Calculated properties

Compound, Symmetry, Case, Functional, D(E) averaged from about 0.2 eV below to about 0.2 eV above EF [states/eV per atom]
Nb₆Mo₅Pt, "Immm, no. 71", "(001)-oriented surface, thickness t = 20.3 Å", HSE06 hybrid DFT, 0.497